DFT results

r²SCAN gives Sc4Mg3Zn in P4/mmm a Vzz(Zn) of -0.72 ×10²¹ V/m², a ηQ(Zn) of 0.00, an absolute value of eQV_zz/h at the zinc nucleus of 2.13 MHz and a highest nuclear quadrupole resonance frequency of zinc of 0.639 MHz.
r²SCAN gives monoclinic SrRuAl11 in C2/m a CIE L* of 86, an a* (CIELAB colour) of 1, a b* value of 1 and a CIELAB chroma C* of 1.